Computed values

the reaction MoOI3* → MoOI2* + I* on Mo(110) precovered with 14.3 Si per nm², 1.12 nm² cell | r²SCAN+rVV10//rev-vdW-DF2 (remark: the same calculation in rev-vdW-DF2 missed its lab check on clean surfaces' barriers; the surface itself rearranges) | activation energy of the reverse reaction from the separately adsorbed products 0.61 eV
(EtCp)Ir(CHD)/(CH₃)₂NNH₂ thermal ALD process for Ir on Ir(111), doses: 10 Pa for 2 s then 100 Pa for 10 s, with 5 s purges, chd: 1,3-cyclohexadiene | a mean-field microkinetic model on RPBE//rev-vdW-DF2 (worse than guessing on published processes) (remark: this model missed its lab check; the model has no sink for the precursor's carbon, so any that stays limits growth; no growth of Ir, with solid C favoured; that may be false, as this functional puts deposition too far uphill) | net number of Ir atoms deposited per unit area per cycle at 100 °C 0.00 atoms/nm² | net number of Ir atoms deposited per unit area per cycle at 200 °C 0.00 atoms/nm²